| Compound | Symmetry | Case | Theory | Result |
|---|---|---|---|---|
| YLuCl2Br4 | C2, no. 5 | - | HSE06+D3 | volume 35.0 Å³ per atom |
| indium(II) selenide | I4/mmm, no. 139 | - | PBEsol | density of states within about 0.2 eV of the Fermi level 0.164 states/eV per atom; mean Fermi velocity 5.069 10⁵ m/s |
| SiGe | I-4, no. 82 | on the lattice of SiSn | PBE0 | calculated smallest direct gap 0.256 eV |
| In2Al3As3Sb2 | Imm2, no. 44 | - | r²SCAN+D3(BJ) | hole mass (harmonic mean over directions) 0.175 m_e |